Simulation summary

Formula & Space group & System & Method & Result \\
\hline
anti-CdI2-type Ti2O & P-3m1 & -3% biaxial strain in the (0001) plane & SCAN & density of states within about 0.2 eV of the Fermi level 0.348 states/eV per atom \\
Fe4Co5Ni & P4/mmm & -1.5% uniaxial strain along [100] & r2SCAN meta-GGA & density of states within about 0.2 eV of the Fermi level 0.508 states/eV per atom; spin polarisation near the Fermi level -46.21 %; largest spin moment on one atom 2.988 μB; energy relative to the unstrained cell 1.825 meV/atom; uniaxial stress, positive in tension -2.851 GPa \\